[transition-state theory with Eckart tunneling on r2SCAN-D4//ωB97X-D3(BJ)] the gas-phase protolysis SiH2I2 + H2O2 → SiH2IOOH + HI (remark: the same calculation in ωB97M-V missed its lab check on rates; part of the path wasn't followed, so the barrier may be higher): log10 of the high-pressure-limit rate constant (cm³ molecule⁻¹ s⁻¹) at 100 °C = -20.1, log10 of the high-pressure-limit rate constant (cm³ molecule⁻¹ s⁻¹) at 200 °C = -18.8, log10 of the high-pressure-limit rate constant (cm³ molecule⁻¹ s⁻¹) at 300 °C = -17.9, log10 of the high-pressure-limit rate constant (cm³ molecule⁻¹ s⁻¹) at 400 °C = -17.3